Ca(OH)Cl [P6_3mc] by AFQMC on cohesion (against r2SCAN) → ΔE_coh (AFQMC − DFT) -0.08 eV atom⁻¹
Mg2C [Fm-3m] by AFQMC on cohesion (against r2SCAN) → ΔE_coh (AFQMC − DFT) -0.12 eV atom⁻¹
Li2BaCaN2 [P-4m2] by AFQMC on cohesion (against r2SCAN) → ΔE_coh (AFQMC − DFT) -0.06 eV atom⁻¹
CsAgO [Cmcm] by AFQMC on cohesion (against r2SCAN) → ΔE_coh (AFQMC − DFT) -0.04 eV atom⁻¹
trigonal KLiSO4 by AFQMC on cohesion (against r2SCAN) → ΔE_coh (AFQMC − DFT) -0.03 eV atom⁻¹
inverse perovskite LiBaF3 by AFQMC on cohesion (against r2SCAN) → ΔE_coh (AFQMC − DFT) -0.02 eV atom⁻¹
antifluorite Rb2O by AFQMC on cohesion (against r2SCAN) → ΔE_coh (AFQMC − DFT) 0.04 eV atom⁻¹
SrCuSeF [P4/nmm] by AFQMC on cohesion (against r2SCAN) → ΔE_coh (AFQMC − DFT) -0.11 eV atom⁻¹
CsICl2 [R-3m] by AFQMC on cohesion (against r2SCAN+rVV10) → ΔE_coh (AFQMC − DFT) -0.06 eV atom⁻¹
CdCN2 [R-3m] by AFQMC on cohesion (against r2SCAN) → ΔE_coh (AFQMC − DFT) -0.07 eV atom⁻¹
SrZn2N2 [P-3m1] by AFQMC on cohesion (against r2SCAN) → ΔE_coh (AFQMC − DFT) -0.03 eV atom⁻¹
layered alpha-LiAlO2 by AFQMC on cohesion (against r2SCAN) → ΔE_coh (AFQMC − DFT) 0.02 eV atom⁻¹
MgP4 [P2_1/c] by AFQMC on cohesion (against r2SCAN) → ΔE_coh (AFQMC − DFT) 0.08 eV atom⁻¹
cubic perovskite CsCaH3 by AFQMC on cohesion (against r2SCAN) → ΔE_coh (AFQMC − DFT) -0.01 eV atom⁻¹
BeBCN3 [P1] by AFQMC on cohesion (against r2SCAN) → ΔE_coh (AFQMC − DFT) -0.11 eV atom⁻¹
Li2SiO3 [Cmc2_1] by AFQMC on cohesion (against r2SCAN) → ΔE_coh (AFQMC − DFT) 0.04 eV atom⁻¹
c-BN by AFQMC on cohesion (against r2SCAN) → ΔE_coh (AFQMC − DFT) -0.02 eV atom⁻¹
B1 AgCl by AFQMC on cohesion (against r2SCAN+rVV10) → ΔE_coh (AFQMC − DFT) -0.12 eV atom⁻¹
LiCaAs [Pnma] by AFQMC on cohesion (against r2SCAN) → ΔE_coh (AFQMC − DFT) -0.10 eV atom⁻¹
PbMg(TeO3)2 [P-3m1] by AFQMC on cohesion (against r2SCAN) → ΔE_coh (AFQMC − DFT) 0.00 eV atom⁻¹
CsNa2Sb [Fm-3m] by AFQMC on cohesion (against r2SCAN+rVV10) → ΔE_coh (AFQMC − DFT) -0.03 eV atom⁻¹
PbCdF6 [R-3] by AFQMC on cohesion (against r2SCAN) → ΔE_coh (AFQMC − DFT) 0.03 eV atom⁻¹
CuBr-IV [P4/nmm] by AFQMC on cohesion (against r2SCAN+rVV10) → ΔE_coh (AFQMC − DFT) -0.17 eV atom⁻¹
rhombohedral perovskite CsGeBr3 by AFQMC on cohesion (against r2SCAN+rVV10) → ΔE_coh (AFQMC − DFT) -0.06 eV atom⁻¹
PbFCl-type CaHCl [P4/nmm] by AFQMC on cohesion (against r2SCAN) → ΔE_coh (AFQMC − DFT) -0.06 eV atom⁻¹
SrSnN2 [I-42d] by AFQMC on cohesion (against r2SCAN) → ΔE_coh (AFQMC − DFT) 0.04 eV atom⁻¹
Cs2NaTlH6 [Fm-3m] by AFQMC on cohesion (against r2SCAN) → ΔE_coh (AFQMC − DFT) 0.02 eV atom⁻¹
rocksalt SrO by AFQMC on cohesion (against r2SCAN+rVV10) → ΔE_coh (AFQMC − DFT) -0.23 eV atom⁻¹
3R-AgInO2 by AFQMC on cohesion (against r2SCAN) → ΔE_coh (AFQMC − DFT) 0.01 eV atom⁻¹
RbAgH2 [I-42d] by AFQMC on cohesion (against r2SCAN) → ΔE_coh (AFQMC − DFT) -0.03 eV atom⁻¹
BeAl2O4 [Fd-3m] by AFQMC on cohesion (against r2SCAN) → ΔE_coh (AFQMC − DFT) -0.01 eV atom⁻¹
TlAgF6 [P-1] by AFQMC on cohesion (against r2SCAN) → ΔE_coh (AFQMC − DFT) -0.15 eV atom⁻¹